Calculated properties

CH$_2$CHCHCH(a) → CH$_2$CHCHC(a) + H(a) on the Rh(111) facet
functional: RPBE//rev-vdW-DF2
remark: not checked against measurements
surface reaction energy ΔE, each adsorbate in its own cell: -0.13 eV